Computed values

r²SCAN predicts that LaY2Ag2 in Cmcm has an ε″ (interband, 0.5 eV) of 81, an ε″ (interband, 0.75 eV) of 55, an ε″ (interband, 1 eV) of 31, an ε″ (interband, 1.25 eV) of 21, an ε″ (interband, 1.5 eV) of 16 and an ε″ (interband, 2 eV) of 13.

r2SCAN+rVV10 gives MgSnP in C2/m an ε″ (interband, 3 eV) of 10 and an ε″ (interband, 5 eV) of 13.

r²SCAN gives LiMnNiGe in F-43m an ε″ (interband, 0.5 eV) of 21, an ε″ (interband, 0.75 eV) of 7.8, an ε″ (interband, 1 eV) of 3.2, an ε″ (interband, 1.25 eV) of 2.1, an ε″ (interband, 1.5 eV) of 8.7 and an ε″ (interband, 2 eV) of 11.

r²SCAN predicts that La2Rh4PtAs3 in P-4m2 has an ε″ (interband, 3 eV) of 12 and an ε″ (interband, 5 eV) of 9.1.

r²SCAN gives Pd7SbAs2 in I4/mmm an ε″ (interband, 0.5 eV) of 48, an ε″ (interband, 0.75 eV) of 75, an ε″ (interband, 1 eV) of 41, an ε″ (interband, 1.25 eV) of 25, an ε″ (interband, 1.5 eV) of 18 and an ε″ (interband, 2 eV) of 14.

r²SCAN gives CaPd2In2 in P4/nmm an ε″ (interband, 3 eV) of 5.2 and an ε″ (interband, 5 eV) of 5.2.

r²SCAN gives SrRu2Sb2 in I4/mmm an ε″ (interband, 0.5 eV) of 11, an ε″ (interband, 0.75 eV) of 13, an ε″ (interband, 1 eV) of 17, an ε″ (interband, 1.25 eV) of 18, an ε″ (interband, 1.5 eV) of 19 and an ε″ (interband, 2 eV) of 16.

r²SCAN gives Mg6NbGa12 in R-3 an ε″ (interband, 3 eV) of 16 and an ε″ (interband, 5 eV) of 3.6.

r²SCAN gives ErPdTl in P-62m an ε″ (interband, 3 eV) of 17 and an ε″ (interband, 5 eV) of 6.5.

r²SCAN gives Mo2Ni6Cu in P42/mnm an ε″ (interband, 0.5 eV) of 66, an ε″ (interband, 0.75 eV) of 53, an ε″ (interband, 1 eV) of 53, an ε″ (interband, 1.25 eV) of 48, an ε″ (interband, 1.5 eV) of 41 and an ε″ (interband, 2 eV) of 43.

r²SCAN gives ordered Ba0.5Ca0.5Rh2 in F-43m an ε″ (interband, 0.5 eV) of 71, an ε″ (interband, 0.75 eV) of 63, an ε″ (interband, 1 eV) of 47, an ε″ (interband, 1.25 eV) of 31, an ε″ (interband, 1.5 eV) of 31 and an ε″ (interband, 2 eV) of 18.

r²SCAN predicts that CaGa7 in C2/m has an ε″ (interband, 3 eV) of 16 and an ε″ (interband, 5 eV) of 3.7.